PdSe3Si (C2/m), uniaxial strain ∥ [100]: -2%; r²SCAN+rVV10; electron effective mass: 0.38 electron masses
Bi5Hg2Pb (Cm); GGA-PBEsol; density: 11.77 g/cm³; mean distance to the nearest neighbour: 3.117 Å; lattice constant a: 9.712 Å; lattice constant b: 8.877 Å; lattice constant c: 6.905 Å; β of the conventional cell: 128.4 °
ordered Cd0.2Hg0.8Se0.2Te0.8 (Imm2); PET-OMAD-S (machine-learned potential); lowest optical phonon at the zone centre (negative if imaginary): 13.11 cm⁻¹
CoNi4Si10 (C2/m); r²SCAN; volume: 12.8 Å³ per atom
BaLi2O4Si (I-42m), +2% (100) biaxial strain; PBEsol+D3(BJ); calculated smallest direct gap: 4.688 eV
PbGe3C2 (P3m1), -0.75% biaxial strain in the (11-20) plane; MS0; volume: 17.5 Å³ per atom
Al2F5Pd (P4/mmm); SevenNet-l3i5 (machine-learned potential); volume: 16.6 Å³ per atom
InMn2Rh3 (P4/mmm); r²SCAN (remark: doubtful); refractive index at 589 nm: 2.698
C4Si3Ti (Amm2); GGA-PBEsol (remark: doubtful); hole mass (harmonic mean over directions): 1.317 m_e
AlTi6W5 (Immm); r²SCAN; volume: 16.0 Å³ per atom
CaRb2S4Zn2 (C2/m); r²SCAN; volume: 25.0 Å³ per atom
Cu2KO4P (I-42m); HSE (remark: doubtful: it includes the strain energy of another functional's geometry); formation energy: -1.63 eV per atom
Si; WC; calculated smallest direct gap: 2.535 eV; vs measured: smallest direct gap 3.4 eV (298 K, at Γ)
As2BaGeO8 (C2/m); HSE; formation energy: -1.82 eV per atom
NaO4Se (P-1); HSE; calculated band gap: 5.14 eV
C4OZr8 (P-4m2); r²SCAN; lattice constant a: 4.636 Å; lattice constant c: 9.585 Å; density: 6.398 g/cm³; mean distance to the nearest neighbour: 2.278 Å; shortest distance from C to its first shell of neighbours: 2.205 Å; longest distance from C to its first shell of neighbours: 2.331 Å